DFT results

At the PBEsol level, Ta4Si3Ge (Pmmm) shows a calculated density of 11.67 g cm⁻³, a mean distance to the closest neighbouring atom of 2.580 angstrom, a lattice parameter a of 3.538 angstrom, a unit-cell edge length b of 4.679 angstrom, a c-axis lattice parameter of 7.571 angstrom and an average distance from Ta to its 12 nearest neighbors of 2.845 angstrom.

According to r2SCAN+rVV10, Eu2STe (P4/mmm) (remark: doubtful: it includes the strain energy of another functional's geometry) has a ΔHf of -2.14 eV per atom.

At the r2SCAN level, TiSiO4 (Cmmm) shows an average electron effective mass of 0.89 mₑ.

According to PBE, ordered Ta0.5Nb0.5O2F (Pmma) (2 + 2 superlattice) has a calculated bandgap energy of 1.06 eV.

At the PBE+D3 level, Cs2AgBi (Cmcm) (remark: doubtful: it includes the strain energy of another functional's geometry) shows a ΔHf of -0.31 eV per atom.

At the LDA level, ZrRu3C (Pm-3m) shows a calculated bandgap energy of 0.00 eV.

According to r2SCAN, ordered Hf0.5Ti0.5TaN2 (P2/m) has an average distance from Ta to its 6 nearest neighbors of 2.211 angstrom.

According to PW91, ZrTiSi2 (Pmn21) has a ΔHf of -0.83 eV per atom.

At the PET-OMat-S+D3(BJ) (machine-learned potential) level, a sheet of InTe (two layers, turned 180°, Te over In) shows a binding energy per unit area between the two layers of 0.308 J/m2.

According to LDA, a two-dimensional structure of Bi2SeTe2 (two layers, turned 180°, Te over Te) has a calculated lowest direct band-gap energy E_dir of 0.565 eV.

According to rev-vdW-DF2, a two-dimensional structure of GeSb2Se4 (two layers, turned 180°, Se over Se) (remark: doubtful) has a WF of 5.79 eV.

At the LDA level, a two-dimensional structure of B2CTe (two layers, parallel, B over Te) shows a mean density of states in a window of roughly ±0.2 eV centred on EF of 0.270 states/eV per atom and a binding energy per unit area between the two layers of 0.351 J/m2.

At the PBE+D3(BJ) level, a two-dimensional structure of SnSe2 (two layers, parallel, Se over Se) shows a binding energy per unit area between the two layers of 0.207 J/m2.

According to MACE-MPA-0 (machine-learned potential), Sn2Si2CGe3 (Pmm2) has a ΔHf of 0.24 eV per atom.

At the PBEsol level, ordered Ga0.5Al0.5Sb (Cm) shows a calculated density of 4.878 g cm⁻³, a mean distance to the closest neighbouring atom of 2.654 angstrom, a lattice parameter a of 14.40 angstrom, a unit-cell edge length b of 4.345 angstrom, a c-axis lattice parameter of 7.520 angstrom and an interaxial angle β in the conventional cell of 100.1 degrees.

According to r2SCAN+D3(BJ), a two-dimensional structure of ordered In0.5Ga0.5S0.5Se0.5 (two layers, parallel, Se over S) has a calculated lowest direct band-gap energy E_dir of 1.591 eV.